orthorhombic La5Al (space group Cmmm, no. 65); DFT (PBEsol); formation energy from the elements: -0.10 eV/atom
tetragonal Sc2TiN3 (space group I4/mmm, no. 139); DFT (PBEsol); formation energy from the elements: -2.02 eV/atom
orthorhombic Y2ZnIn (space group Amm2, no. 38); hybrid DFT (HSE06); formation energy from the elements: -0.48 eV/atom
tetragonal Y6Zn2AlIn3 (space group I4mm, no. 107); DFT (r2SCAN); formation energy from the elements: -0.53 eV/atom
monoclinic K3NaC4N4 (space group Pm, no. 6); DFT (PBEsol); formation energy from the elements: -0.14 eV/atom
rhombohedral ordered GeTe0.25Se0.75 (space group R3m, no. 160); PET-OMAD-S (machine-learned potential); formation energy from the elements: -0.19 eV/atom
rhombohedral Cd3Zn2SSe4 (space group R3m, no. 160); r²SCAN+rVV10+SOC; formation energy from the elements: -0.76 eV/atom
trigonal MgCuInSn (space group P3m1, no. 156); hybrid DFT (HSE06); formation energy from the elements: -0.06 eV/atom
trigonal Pt2CuB (space group P-3m1, no. 164); hybrid DFT (HSE06); formation energy from the elements: -0.20 eV/atom
tetragonal Zr2AuAg (space group P4mm, no. 99); WC; formation energy from the elements: -0.37 eV/atom
L12 ZrPt3; optB88-vdW; formation energy from the elements: -1.07 eV/atom [experiment: ZrPt3 (P63/mmc): formation enthalpy = -552 kJ/mol (298 K)]
ilmenite sodium metaniobate; vdW-DF-cx; formation energy from the elements: -2.68 eV/atom [experiment: NaNbO3 (Pbcm): formation enthalpy = -1315.9 kJ/mol (298 K)]
monoclinic Ta2VCo2Ru (space group C2/m, no. 12); hybrid DFT (HSE06); formation energy from the elements: -0.09 eV/atom
rhombohedral Hf2AlC (space group R-3m, no. 166); DFT (PBEsol); formation energy from the elements: -0.70 eV/atom
trigonal ordered In0.375Ga0.625As (space group P3m1, no. 156); DFT (r2SCAN); formation energy from the elements: -0.39 eV/atom
hexagonal BaPt3Ni2 (space group P6/mmm, no. 191); DFT (PBEsol); formation energy from the elements: -0.40 eV/atom
hexagonal SrPtCu4 (space group P-6m2, no. 187); DFT (PBEsol); formation energy from the elements: -0.22 eV/atom
Pb2OSe (space group I-42d); DFT (PBEsol); formation energy from the elements: -0.57 eV/atom
tetragonal Mg2YCo2 (space group I4/mmm, no. 139); MS0; formation energy from the elements: -0.01 eV/atom
orthorhombic LaTiNi2 (space group Amm2, no. 38); optB86b-vdW (remark: doubtful: it includes the strain energy of another functional's geometry); formation energy from the elements: -0.19 eV/atom
triclinic SnPbAuI7 (space group P1, no. 1); DFT (PBEsol); formation energy from the elements: -0.57 eV/atom
monoclinic InB2AlP4 (space group Pm, no. 6); DFT (PBEsol); formation energy from the elements: -0.03 eV/atom
monoclinic Ca6S5Te (space group C2/m, no. 12); PET-OMAD-S (machine-learned potential); formation energy from the elements: -2.10 eV/atom
Mg2ScAl3O8 (space group Cm); hybrid DFT (HSE06); formation energy from the elements: -3.06 eV/atom
tetragonal InHf4N4 (space group I4/m, no. 87); PET-OMat-S (machine-learned potential); formation energy from the elements: -1.29 eV/atom
tetragonal Rh5Au4 (space group I4/mmm, no. 139); hybrid DFT (HSE06); formation energy from the elements: 0.22 eV/atom
monoclinic MgPb2SnSe2S2 (space group P2/m, no. 10); DFT (r2SCAN); formation energy from the elements: -0.77 eV/atom
cubic CoCuAl2 (space group Fm-3m, no. 225); hybrid DFT (HSE06); formation energy from the elements: -0.23 eV/atom
trigonal LiPd2Ni9 (space group P-3m1, no. 164); r²SCAN+rVV10; formation energy from the elements: 0.04 eV/atom
orthorhombic V4CuGa (space group Cmmm, no. 65); hybrid DFT (HSE06); formation energy from the elements: -0.01 eV/atom
La3YS4 (space group Cmmm); DFT-LDA; formation energy from the elements: -2.32 eV/atom
tetragonal Fe2AlSi (space group P4/mmm, no. 123); DFT-LDA; formation energy from the elements: -0.64 eV/atom